Computed values

According to LDA, the (11-20) face of rhombohedral Bi (9.2 Å film) (remark: doubtful: it includes the strain energy of another functional's geometry) has a surface energy of 0.5 J/m². In the lab, Bi (phase not stated) shows a mean surface energy of 0.521 J/m² (512 K, in vacuum or argon). At the HSEsol level, a film with its surfaces parallel to the (110) planes of InAs (about 9 Å thick, with P for the outermost As) shows a theoretical smallest direct gap of 1.544 eV. At the WC level, the (010) face of orthorhombic TaNb2C3 (Immm) (8.9 Å film) (remark: doubtful: it includes the strain energy of another functional's geometry) shows a surface energy of 1.8 J/m². At the LDA (VWN) level, the (110) face of cubic Cu (Fm-3m) (3.8 Å film) (remark: doubtful: it includes the strain energy of another functional's geometry) shows a surface energy of 2.1 J/m². In the lab, Cu (Fm-3m) shows a mean surface energy of 1.67 J/m² (near melting point). At the PBEsol level, monoclinic Sc3B5As4P4 (Pm) shows a density of states within about 0.4 eV of the Fermi level of 0.307 states/eV per atom. According to PBEsol, the (010) face of monoclinic InGaAlAs3 (Cm) (8.3 Å film) (remark: doubtful: it includes the strain energy of another functional's geometry) has a surface energy of 0.7 J/m². According to PET-OMat-S (machine-learned potential), monoclinic TiTaGe2Si2 (C2) has a bulk modulus of 145 GPa. According to PBEsol, orthorhombic InGaAl3As5 (Imm2) has a volume of 24 Å³ per atom.